Calculated properties

| compound | case | functional | remark | solution energy (taking up wurtzite ZnO and giving off monoclinic ZrO2) [eV per Zn] | magnitude of the change on doping in the vacuum-level step [eV] |
|---|---|---|---|---|---|
| free-standing ZrO<sub>2</sub> slab (parent phase: tetragonal P42/nmc, orientation: (101), cation layers: 6) | Miller indices referred to a 3.6 × 3.6 × 5.2 Å cell, clean surfaces, 1 Zn substituting for Zr and 1 O vacancy per 45 Å² cell, dopants in the central layers | LDA on r2SCAN+rVV10 geometries | not checked against measurements; the doped film is only metastable; includes a rearrangement of a face | 1.928 | 0.26 |